Calculated properties

compound & space group & case & functional & result \\
\hline
Cd2SnS2Te & I4/mmm & - & HSE & density of states within about 0.2 eV of the Fermi level 0.072 states/eV per atom \\
Cu$_3$Ag$_5$ & Amm2, No. 38 & +1.6% axial strain in the [010] direction & EAM (force field) & volume 15.5 Å³/atom \\
Y2ZnSi & P4/mmm & - & TM & mean Fermi velocity 3.809 10⁵ m/s \\
Ir$_3$FeHf$_2$ & Cmmm, No. 65 & - & PET-OMat-S (machine-learned potential) & lowest optical phonon at the zone centre (negative if imaginary) 72.33 cm⁻¹ \\